* the gas-phase reaction Ge(OiPr)4 + NH3 → Ge(NH2)(OiPr)3 + iPrOH: transition-state theory on r2SCAN-D4//PBE0-D3(BJ) (remark: not checked against measurements; the barrier from the reactants' complex may be much higher) log10 of the rate per molecule in s⁻¹ at a co-reactant partial pressure of 100 Pa and 200 °C -5.4, log10 of the rate per molecule in s⁻¹ at a co-reactant partial pressure of 100 Pa and 300 °C -4.1, log10 of the rate per molecule in s⁻¹ at a co-reactant partial pressure of 100 Pa and 400 °C -3.2
* the gas-phase reaction V(NEtMe)4 + NH3 → V(NH2)(NEtMe)3 + HNEtMe: transition-state theory on PBE0-D3(BJ) (remark: not checked against measurements; the barrier from the reactants' complex may be much higher) log10 of the rate per molecule in s⁻¹ at a co-reactant partial pressure of 100 Pa and 200 °C -6.5, log10 of the rate per molecule in s⁻¹ at a co-reactant partial pressure of 100 Pa and 300 °C -5.2, log10 of the rate per molecule in s⁻¹ at a co-reactant partial pressure of 100 Pa and 400 °C -4.2
* gas-phase reaction InEt2(hmds) + H2O → InEt(hmds)(OH) + C2H6, hmds: bis(trimethylsilyl)amido: transition-state theory on r2SCAN-D4//PBE0-D3(BJ) (remark: not checked against measurements; the barrier from the reactants' complex may be much higher) log10 of the rate per molecule in s⁻¹ at a co-reactant partial pressure of 100 Pa and 200 °C -2.3, log10 of the rate per molecule in s⁻¹ at a co-reactant partial pressure of 100 Pa and 300 °C -1.6, log10 of the rate per molecule in s⁻¹ at a co-reactant partial pressure of 100 Pa and 400 °C -1.0
* the gas-phase reaction Mo(NEtMe)6 + H2O → Mo(NEtMe)5(OH) + HNEtMe: transition-state theory on ωB97M(2)//PBE0-D3(BJ) (remark: not checked against measurements; the barrier from the reactants' complex may be much higher) log10 of the rate per molecule in s⁻¹ at a co-reactant partial pressure of 100 Pa and 200 °C -19.9, log10 of the rate per molecule in s⁻¹ at a co-reactant partial pressure of 100 Pa and 300 °C -16.3, log10 of the rate per molecule in s⁻¹ at a co-reactant partial pressure of 100 Pa and 400 °C -13.7